amorphous InGaZnO4 with an amorphous Al2O3 overlayer, O vacancy with added H (charge +3; 3.4 Å into the amorphous Al2O3 from the interface; nearest its centre are H at 0.0 Å, O at 1.0 Å and O at 1.5 Å) in a stack by PBEsol on HSE06 geometries (remark: atoms' shifts narrowly missed their lab check; one small model of the interface; includes a wider rearrangement of the stack; atoms move off their sites; the passivant doesn't stay bonded at the defect) → defect-induced Al 2p XPS binding energy shift in the initial-state approximation for the one atom of the lower-valued of 2 types located 2.7 Å from the center of the defect 0.14 eV, defect-induced Al 2p core-level binding energy shift (initial-state approximation, single atom at 2.7 Å from the defect centre, higher-valued of 2 groups there) 0.89 eV, defect-induced O 1s XPS binding energy shift in the initial-state approximation for the one atom of the lower-valued of 2 types located 2.9 Å from the center of the defect 0.44 eV, defect-induced O 1s core-level binding energy shift (initial-state approximation, single atom at 2.9 Å from the defect centre, higher-valued of 2 groups there) 1.13 eV, initial-state O 1s XPS shift produced by the defect at a single atomic site 3.0 Å from its center 0.71 eV, initial-state O 1s XPS shift produced by the defect at a single atomic site 3.1 Å from its center 0.48 eV